r2SCAN+rVV10 run on chalcopyrite-ordered In0.5Ga0.5As finished: calculated electronic band gap = 0.5 eV; vs lab value: In0.5Ga0.5As (alloy, F-43m): band gap = 0.72 eV (polycrystal, 300 K, direct, n = 5e16 to 2.5e18 cm-3, photoconductivity)
r2SCAN+U run on Ba4FeNbO8 (space group P21/c), (102)-oriented surface (remark: perhaps lowered by a distortion) finished: surface energy = 0.6 J/m2
r2SCAN run on V6InSn (space group Pmma), (011)-oriented surface finished: workfunction = 4.4 eV
r2SCAN run on Y2TiN2 (space group Cmm2) finished: maximum magnetic moment on an individual atom = 0.16 μ_B, magnetic polarization J = 0.00 T, absolute DOS spin polarization at EF = 0.00 %
r2SCAN run on Li3O (space group P63/mcm) finished: mass per unit volume = 0.86 g cm⁻³, decomposition energy (negative if stable) = 216 meV/atom, crystal binding energy relative to isolated atoms = 3.16 eV atom⁻¹, electronic density of states at the Fermi level N(EF) = 0.24 per eV per atom
r2SCAN+rVV10 run on Tl2WO6 (space group P321) finished: mass per unit volume = 9.67 g cm⁻³, decomposition energy (negative if stable) = 35 meV/atom, crystal binding energy relative to isolated atoms = 4.83 eV atom⁻¹
r2SCAN run on K3RuO3 (space group P42/mnm) finished: heat of formation = -1.4 eV atom⁻¹
r2SCAN+rVV10 run on Pb2S (space group P4/nmm) finished: heat of formation = -0.4 eV atom⁻¹